Computed values

Compound, Space group, Method, Result
Pb3SnSe3Te, R3m, GFN1-xTB (tight binding), lowest ω_opt(Γ) (< 0 if imaginary) 34.09 cm⁻¹
BaPtGe₃, "Fmm2, orthorhombic", vdW-DF-cx, "near-Fermi-level density of states (DOS, window half-width ≈ 0.4 eV) 0.339 states/eV per atom"